Calculated properties

r2SCAN meta-GGA run on NbB2 (P6/mmm), one excess Cu atom, having taken the site of one B, which it pushed off finished: μ(Cu) = 0 μB, defect relaxation volume = 17.7 Å³, minimum Cu-B distance = 1.95 angstrom